Calculated properties

When Au1 Pd1 Pt4 (space group P4/mmm, tetragonal) is calculated with r²SCAN, the d ln μ/d ln V of the magnetic moment μ is 10.2 and the hydrostatic bulk modulus is 227 GPa.

When ordered Hf0.5Ti0.5Nb3 (space group Cmmm, orthorhombic) is calculated with r²SCAN, the d ln μ/d ln V of the magnetic moment μ is 16.2 and the hydrostatic bulk modulus is 153 GPa.

We ran r²SCAN on Co3 Fe1 Zr4 (space group I4/mmm, tetragonal) and found that its d ln μ/d ln V of the magnetic moment μ is 2.08 and its hydrostatic bulk modulus is 131 GPa.

We ran r2SCAN+rVV10 on Br1 Eu1 O1 (space group P4/nmm, tetragonal) and found that its d ln μ/d ln V of the magnetic moment μ is 0.01 and its hydrostatic bulk modulus is 24.2 GPa.

We ran r²SCAN on Al3 Co2 Y1 (space group P6/mmm, hexagonal) and found that its d ln μ/d ln V of the magnetic moment μ is 3.33 and its hydrostatic bulk modulus is 115 GPa.

We ran r²SCAN on Pt1 Sc8 Zn2 (space group C2/m, monoclinic) and found that its d ln μ/d ln V of the magnetic moment μ is 1.84 and its hydrostatic bulk modulus is 72.0 GPa.

When Fe2 Pt9 W1 (space group P4/mmm, tetragonal) is calculated with r²SCAN, the d ln μ/d ln V of the magnetic moment μ is 0.29 and the hydrostatic bulk modulus is 257 GPa.

We ran r²SCAN on Hf2Co2In (space group P4/mbm) and found that its d ln μ/d ln V of the magnetic moment μ is 1.34 and its hydrostatic bulk modulus is 130 GPa.

When Fe1 S8 Ti4 (space group C2/m, monoclinic) is calculated with r²SCAN, the d ln μ/d ln V of the magnetic moment μ is 1.56 and the hydrostatic bulk modulus is 59.2 GPa.

When ordered V3Sn0.5Si0.5 (space group Pm-3, cubic) is calculated with r²SCAN, the d ln μ/d ln V of the magnetic moment μ is 0.08 and the hydrostatic bulk modulus is 186 GPa.

When Sb2 Ti3 V3 (space group Pmm2, orthorhombic) is calculated with r²SCAN, the d ln μ/d ln V of the magnetic moment μ is 5.16 and the hydrostatic bulk modulus is 114 GPa.

When C1 Si2 Y4 (space group C2/m, monoclinic) is calculated with r²SCAN, the d ln μ/d ln V of the magnetic moment μ is -0.31 and the hydrostatic bulk modulus is 75.6 GPa.